{"compound": "lone H2 molecule on free-standing 2D h-BN with an 16-atom vacancy of four rings in a pyrene arrangement, the pore rim of 10 atoms each carrying one H", "system": "the relaxed defect's two sides differ, and one is called the upper, in its physisorption well on the upper side", "method": "r2SCAN+rVV10", "height of its centre of mass above the sheet's mid-plane [Å]": 0.05, "lateral distance of the center of mass from the defect center [angstrom]": 1.01, "tilt of the molecule's axis away from the membrane normal [degrees]": 13, "net Bader charge on the molecule [e]": 0.00, "shortest intermolecular H···H separation between guest and sheet [angstrom]": 2.69, "H-H internuclear distance in the molecule [angstrom]": 0.745}